1. MnCo2Sn in P4/mmm: LDA magnetic moment 1.25 μB/atom [lab value: MnCo2Sn (L21): saturation moment per atom 1.27 μB (spontaneous magnetisation at 4.2 or 5 K)]
2. L10 manganese aluminum, -0.8% (110) biaxial strain: r²SCAN magnetic moment 1.34 μB/atom
3. CdNiC2O6 in R-3: r²SCAN magnetic moment 0.20 μB/atom
4. SnVS4 in P2/m: HSE06+D3(BJ) (remark: doubtful: the cell isn't fully relaxed) magnetic moment 0.17 μB/atom